First-principles data

Crystal & Theory & sum of net atomic Bader charges over the adsorbate [e] & Work function shift on adsorption at 1 adsorbate per 1.41 nm² [eV] & Highest harmonic vibrational frequency of the adsorbate [cm-1] \\
\hline
Cu(P(CH3)3) adsorbed on Al/Cu-terminated θ-CuAl2(101) & rev-vdW-DF2 & -0.60 & -0.92 & 3028 \\